{"compound": "Cu₂O", "space_group": "Pn3̄m", "system": "neutral Cu vacancy (V_Cu), 24-atom simulation cell, O-rich chemical potentials", "method": "DFT-PBEsol", "formation enthalpy [eV]": -0.16}
{"compound": "β-Cl₂Mg", "space_group": "P3̄m1", "system": "neutral Mg vacancy (V_Mg), 27-atom simulation cell, Cl-rich chemical potentials", "method": "SevenNet-l3i5 (machine-learned potential)", "remark": "doubtful: it includes the strain energy of another functional's geometry", "formation enthalpy [eV]": 1.69}
{"compound": "O₃SiZn", "space_group": "R32", "system": "neutral Zn on the Si site (Zn_Si), 40-site supercell, all Δμ = 0 relative to the elemental phases", "method": "PBEsol+D3", "remark": "doubtful: it includes the strain energy of another functional's geometry", "formation enthalpy [eV]": 6.10}
{"compound": "AlInNSb", "space_group": "R3m", "system": "neutral interstitial Al (Alᵢ), 28-site supercell, all Δμ = 0 relative to the elemental phases", "method": "DFT-PBE", "formation enthalpy [eV]": 0.12}
{"compound": "alpha-Cs3Sb2Cl9", "space_group": "P321", "system": "neutral O interstitial, 28-atom cell, from the pure elements", "method": "revTPSS", "remark": "doubtful: it includes the strain energy of another functional's geometry", "formation enthalpy [eV]": 0.58}
{"compound": "C₃HfNbTa", "space_group": "Imm2", "system": "neutral Hf vacancy (V_Hf), 30-site supercell, all Δμ = 0 relative to the elemental phases", "method": "PET-OMat-S (machine-learned potential)", "formation enthalpy [eV]": 5.52}
{"compound": "HfN₂V", "space_group": "P6̄m2", "system": "neutral interstitial Hf (Hfᵢ), 32-site supercell, all Δμ = 0 relative to the elemental phases", "method": "MACE-MPA-0 (machine-learned potential)", "formation enthalpy [eV]": 2.82}
{"compound": "Zn2SeTe", "space_group": "P3m1", "system": "neutral Te interstitial, 36-atom cell, from the pure elements", "method": "DFT-PBEsol", "remark": "doubtful: it includes the strain energy of another functional's geometry", "formation enthalpy [eV]": 1.73}
{"compound": "GeN₈Si₃Sn₂", "space_group": "Pm", "system": "neutral H in an interstitial position (Hᵢ), 28-site supercell, all Δμ = 0 relative to the elemental phases", "method": "revPBE+D3(BJ)", "remark": "doubtful: it includes the strain energy of another functional's geometry", "formation enthalpy [eV]": 0.14}
{"compound": "C₃NTi₄", "space_group": "Pm3̄m", "system": "neutral N vacancy (V_N), 32-site supercell, all Δμ = 0 relative to the elemental phases", "method": "DFT (r2SCAN)", "formation enthalpy [eV]": 3.30}
{"compound": "Sc2GaBi3", "space_group": "P-6m2", "system": "neutral Bi vacancy (7-fold site), 24-atom cell, from the pure elements", "method": "DFT-PBE", "formation enthalpy [eV]": 0.93}
{"compound": "Ga4AlPAs4", "space_group": "Cm", "system": "neutral P-on-As antisite (site 4 of 4), 30-atom cell, from the pure elements", "method": "SevenNet-l3i5 (machine-learned potential)", "formation enthalpy [eV]": -0.14}
{"compound": "Hf₃O₈Zr", "space_group": "Amm2", "system": "neutral O vacancy (V_O) (site 4 of 6), 24-site supercell, all Δμ = 0 relative to the elemental phases", "method": "DFT-PBEsol", "formation enthalpy [eV]": 6.16}
{"compound": "B6P", "space_group": "R-3m", "system": "neutral P vacancy, 28-atom cell, P-rich", "method": "MACE-MPA-0 (machine-learned potential)", "formation enthalpy [eV]": 4.03}
{"compound": "Pb₃Se₂Te", "space_group": "Immm", "system": "neutral Te vacancy (V_Te), 30-site supercell, all Δμ = 0 relative to the elemental phases", "method": "DFT-PBEsol", "remark": "doubtful", "formation enthalpy [eV]": 1.55}
{"compound": "As₄GaIn₃", "space_group": "P1", "system": "neutral In vacancy (V_In) (site 3 of 3), 32-site supercell, all Δμ = 0 relative to the elemental phases", "method": "DFT (r2SCAN)", "remark": "doubtful: it includes the strain energy of another functional's geometry", "formation enthalpy [eV]": 3.75}
{"compound": "GeSi3", "space_group": "Pmma", "system": "neutral Ge vacancy, 32-atom cell, Si-rich", "method": "DFT (LDA)", "remark": "doubtful: it includes the strain energy of another functional's geometry", "formation enthalpy [eV]": 3.62}
{"compound": "Ba₄Nb₂O₉", "space_group": "P6₃/m", "system": "neutral Ba vacancy (V_Ba) (site 1 of 3), 30-site supercell, all Δμ = 0 relative to the elemental phases", "method": "DFT-PBEsol", "formation enthalpy [eV]": 9.02}
{"compound": "GeN₄SiSn", "space_group": "Pm", "system": "neutral Sn on the Ge site (Sn_Ge) (site 1 of 2), 28-site supercell, all Δμ = 0 relative to the elemental phases", "method": "DFT-PBEsol", "formation enthalpy [eV]": 1.46}
{"compound": "GeMoSi", "space_group": "Pmn2₁", "system": "neutral Ge vacancy (V_Ge) (10-fold site), 24-site supercell, all Δμ = 0 relative to the elemental phases", "method": "SevenNet-l3i5 (machine-learned potential)", "formation enthalpy [eV]": 1.91}
{"compound": "Nb₂Se₃", "space_group": "P1̄", "system": "neutral Se vacancy (V_Se) (5-fold site), 30-atom simulation cell, Se-rich chemical potentials", "method": "PET-OMAD-S (machine-learned potential)", "formation enthalpy [eV]": 3.41}
{"compound": "Cd₂SSe", "space_group": "P3m1", "system": "neutral Se on the S site (Se_S), 36-site supercell, all Δμ = 0 relative to the elemental phases", "method": "revPBE+D3", "remark": "doubtful: it includes the strain energy of another functional's geometry", "formation enthalpy [eV]": 0.48}
{"compound": "Sb2Te3", "space_group": "R-3m", "system": "neutral Sb vacancy, under -1% of biaxial strain in the (0001) plane, 35-atom cell, Sb-rich", "method": "PBE+D3(BJ)", "remark": "doubtful", "formation enthalpy [eV]": 1.22}
{"compound": "HgMgS₅Zn₃", "space_group": "Cm", "system": "neutral Zn vacancy (V_Zn) (site 2 of 3), 30-site supercell, all Δμ = 0 relative to the elemental phases", "method": "SCAN", "remark": "doubtful: it includes the strain energy of another functional's geometry", "formation enthalpy [eV]": 4.54}